Formula & Symmetry & Case & Method & Remark & Result & measured \\
\hline
TaW$_{2}$ & Cmmm & - & PET-OMat-S (machine-learned potential) & - & E$_{f}$ -0.09 eV per atom & - \\
SrPdPt2O6 & Cmmm & +4.5% biaxial strain in the (100) plane, other dimensions held & r²SCAN & - & avg. NN distance r$_{NN}$ 2.108 Å; shortest Pd–X distance (X in the first shell) 2.089 Å; longest center-to-vertex distance in the Pd coordination polyhedron 2.089 Å & - \\
AlGa$_{3}$NP$_{3}$ & Pmm2 & - & r²SCAN & - & mean atomic volume 17.5 Å³/atom & - \\
BaHfAs2 & R-3m & - & r²SCAN & without LO-TO splitting & top zone-centre optical mode 197 cm^-1 & - \\
Sr3OSe2 & P-3m1 & - & r²SCAN & - & E$_{f}$ -2.44 eV per atom & - \\
CoSiY & P4/nmm & - & GGA-PBEsol & - & DOS within ~0.2 eV of E$_{F}$ 0.953 states/eV per atom; spin polarization near E$_{F}$ 8.45 %; VRH shear modulus G 54.29 GPa; VRH-averaged elastic modulus E 138.2 GPa; elastic stiffness constant C$_{11}$ 190.2 GPa; elastic stiffness constant C$_{12}$ 52.22 GPa & - \\
Ag$_{2}$CsF$_{3}$ & Immm & - & WC & - & E$_{f}$ -1.66 eV per atom & - \\
Ba$_{2}$BiO$_{6}$Sc & R$\bar{3}$ & (0001) biaxial strain, ε = -1% & HSE & doubtful; without LO-TO splitting & top zone-centre optical mode 748 cm^-1 & - \\
LaYGaGe & Amm2 & - & SCAN & - & E$_{f}$ -0.86 eV per atom & - \\
NbTi$_{3}$ & Amm2 & - & HSE & - & computed electronic band gap 0.00 eV & NbTi3 (phase not stated): band gap 0 eV (a metal, no gap) \\
SSe$_{4}$Sr$_{6}$Te & C2/m & - & GGA-PBEsol & - & bulk elastic modulus 44 GPa & - \\
Al$_{2}$Ni$_{3}$PdTi$_{2}$ & P$\bar{4}$m2 & - & PET-OMat-S (machine-learned potential) & - & VRH shear modulus G 47.53 GPa; VRH-averaged elastic modulus E 129.8 GPa; elastic stiffness constant C$_{11}$ 245.4 GPa; elastic stiffness constant C$_{12}$ 87.27 GPa; elastic stiffness constant C$_{13}$ 147.1 GPa; elastic stiffness constant C$_{33}$ 190.1 GPa & - \\
Ag$_{3}$Ga$_{2}$InO$_{6}$ & C2/m & - & HSE & - & computed electronic band gap 1.85 eV & - \\
NaLi2YP2 & P-3m1 & - & GGA-PBEsol & - & Debye characteristic temperature from elastic data 497.8 K & - \\
Cd$_{2}$La & Fd$\bar{3}$m & - & r²SCAN & - & D$_{calc}$ 7.729 g/cm^3; avg. NN distance r$_{NN}$ 3.197 Å; unit-cell parameter a 8.551 Å; ⟨d$_{NN}$⟩ (Cd site, 6-fold coordination) 3.023 Å & - \\
AlIrOsZr & F$\bar{4}$3m & constrained to the TiOsIrAl lattice & sX-LDA & - & computed minimum direct energy gap 0.464 eV & - \\